First-principles data

[PET-MAD-S 1.6 (machine-learned potential)] Al2PtV (space group #123): formation enthalpy = -0.7 eV/atom
[DFT (LDA)] AlFe2Ni2 (space group #166) (remark: doubtful: it includes the strain energy of another functional's geometry): formation enthalpy = -0.2 eV/atom
[SevenNet-0 (machine-learned potential)] SrPdF6 (space group Fm-3m): formation enthalpy = -2.2 eV/atom
[MS1] Al6P2As3Sb (space group P3m1): formation enthalpy = -0.6 eV/atom
[r2SCAN+rVV10] Hf2O6Ti (space group #162): formation enthalpy = -3.5 eV/atom
[TPSS] MgPd3Sc2 (space group #123) (remark: doubtful: it includes the strain energy of another functional's geometry): formation enthalpy = -0.8 eV/atom
[DFT-HSE06] Ga3Zn (space group #139) (remark: doubtful: it includes the strain energy of another functional's geometry): formation enthalpy = 0.1 eV/atom
[DFT-r2SCAN] Al5As5GaSb (space group #156): formation enthalpy = -0.5 eV/atom
[PBEsol+D3(BJ)] MgHg3S2SeTe (space group Cm) (remark: doubtful: it relaxed to a cell whose proportions differ from the given one's by over 8%): formation enthalpy = -0.5 eV/atom
[DFT-r2SCAN] BaSb (space group #189): formation enthalpy = -1.2 eV/atom
[DFT-PBEsol] ordered Hg0.75Zn0.25Se0.25Te0.75 (space group #6): formation enthalpy = -0.2 eV/atom
[MS-PBEl] AlGaOS3Zn (space group #1) (remark: doubtful: it includes the strain energy of another functional's geometry): formation enthalpy = -1.1 eV/atom